Calculated properties

- tin(IV) oxide [P4_2/nmc, tetragonal]: GW (G0W0@r²SCAN) computed band gap 2.75 eV [measured: SnO2 (rutile, P42/mnm): band gap 3.5 eV]
- CaHgGe [P6_3/mmc, hexagonal]: DFT (r2SCAN) volume 24.4 Å³ per atom
- PtIn2 [Fm-3m]: HSE12s bulk modulus 107 GPa
- Ga4AsPSb2 [C2/m], 1 + 1 superlattice: MACE-MPA-0 (machine-learned potential) energy of formation -0.02 eV per atom
- Y2GaSn2 [Immm, orthorhombic]: hybrid DFT (HSE06) (remark: doubtful: it includes the strain energy of another functional's geometry) energy of formation -0.69 eV per atom
- Sc3BiSe2 [Immm, orthorhombic]: MGGAC density of states within about 0.4 eV of the Fermi level 0.551 states/eV per atom
- Ga4P2AsSb [I-4, tetragonal]: hybrid DFT (HSE06) volume 22.8 Å³ per atom
- Ta2Zr2In2AlGa [P4mm], 1 + 1 superlattice: hybrid DFT (HSE06) elastic constant C33 208.1 GPa, elastic constant C44 90.59 GPa, Poisson's ratio (Hill average) 0.287, longitudinal speed of sound in a polycrystal 4.723 km/s, transverse speed of sound in a polycrystal 2.582 km/s, elastic Debye temperature 321.2 K